Simulation summary

With rev-vdW-DF2, we obtain for BiBr3 in P21/c, no. 14 (-1% [010] uniaxial strain) an energy relative to the unstrained cell of 0.228 meV/atom and a uniaxial stress, positive in tension of -0.173 GPa.
Calculations on Ir7Sn in Fm-3m, no. 225 with r²SCAN yield a volume of 14.9 Å³ per atom.
With rVV10, we obtain for CaI3In in R3m, no. 160 a calculated smallest direct gap of 3.224 eV.
Calculations on Ag2SbScSe4 in Cmme, no. 67 with GGA-PBEsol yield a density of states within about 0.4 eV of the Fermi level of 0.160 states/eV per atom.
With r²SCAN, we obtain for AsCaPRb2Sr in Pm, no. 6 a volume of 36.3 Å³ per atom.
With r²SCAN, we obtain for Se4SiZr in I41/a, no. 88 (remark: doubtful: the gap is so narrow that the bands may be crossed or inverted) a calculated band gap of 0.11 eV.
Calculations on Cu5Mo in P-62m, no. 189 with r²SCAN yield a density of states within about 0.2 eV of the Fermi level of 0.500 states/eV per atom, a shear modulus (Hill average) of 59.59 GPa, a Young's modulus (Hill average) of 161.1 GPa, an elastic constant C11 of 276.7 GPa, an elastic constant C12 of 169.3 GPa and an elastic constant C13 of 108.3 GPa.
Calculations on GeNiV in P-62m, no. 189 with SevenNet-l3i5 (machine-learned potential) (remark: without LO-TO splitting) yield a highest zone-center phonon of 295 cm⁻¹.
Calculations on C20H14N2 in P-1, no. 2 with vdW-DF2 yield a calculated band gap of 2.05 eV.
With GLLB-SC, we obtain for a freestanding sheet of BrFPb an electron effective mass of 0.48 electron masses.
With PBEsol+D3, we obtain for C20H12Cl2N4O4 in Cc (remark: doubtful: it includes the strain energy of another functional's geometry) a formation energy of -0.12 eV per atom.
With LDA, we obtain for Cu3SbSn2 in P4/mmm, no. 123 (remark: doubtful: it includes the strain energy of another functional's geometry) a formation energy of 0.27 eV per atom.